Simulation summary

Ti6CoSe2 (P-62m) was studied in HSE06, where its density of electronic states g(E) within roughly 0.2 eV on either side of the Fermi level equals 0.449 states/eV per atom.

rhombohedral La₂Rh₃Ge (R3̄m) was studied in optB88-vdW, where its density of electronic states g(E) within roughly 0.2 eV on either side of the Fermi level equals 0.517 states/eV per atom.

Within BLYP, trigonal PdAuNiSn₂ (P3m1) (biaxially strained by -0.5% in the (101̄0) plane) is found to have a density of electronic states g(E) within roughly 0.2 eV on either side of the Fermi level of 0.411 states/eV per atom.

rhombohedral Sc₂Rh₃Ge (R3̄m) was studied in OFR2, where its density of electronic states g(E) within roughly 0.2 eV on either side of the Fermi level equals 0.631 states/eV per atom.

cubic HfPdAgIn (F4̄3m) was studied in sX-LDA, where its density of electronic states g(E) within roughly 0.2 eV on either side of the Fermi level equals 0.303 states/eV per atom and its average electron speed at the Fermi level equals 6.689 10⁵ m/s.

Within LDA, tetragonal YScAg₂ (P4/mmm) is found to have a density of electronic states g(E) within roughly 0.2 eV on either side of the Fermi level of 0.783 states/eV per atom and an average electron speed at the Fermi level of 3.946 10⁵ m/s.

tetragonal Sn₂CuIn (P4/mmm) (keeping the Ag₂CuIn lattice) was studied in LDA, where its density of electronic states g(E) within roughly 0.2 eV on either side of the Fermi level equals 0.366 states/eV per atom.

Within PBEsol, orthorhombic SnTe₂ (Pnnm) is found to have a density of electronic states g(E) within roughly 0.2 eV on either side of the Fermi level of 0.368 states/eV per atom, an orientationally averaged unscreened plasma frequency of 2.587 eV and a mean ρ_0 × λ over crystal directions of 42.83 10⁻¹⁶ Ω m².

Mo8Pd (I4/mmm) was studied in optB88-vdW, where its density of electronic states g(E) within roughly 0.2 eV on either side of the Fermi level equals 0.964 states/eV per atom.

Within OFR2, rhombohedral TiNb₂TaC₃ (R3m) is found to have a density of electronic states g(E) within roughly 0.2 eV on either side of the Fermi level of 0.532 states/eV per atom.

Within N12, tetragonal Lu₄CS₃ (I4/mmm) is found to have a density of electronic states g(E) within roughly 0.2 eV on either side of the Fermi level of 0.269 states/eV per atom.

orthorhombic In₃SbTe₂ (Immm) was studied in PBEsol, where its density of electronic states g(E) within roughly 0.2 eV on either side of the Fermi level equals 0.297 states/eV per atom.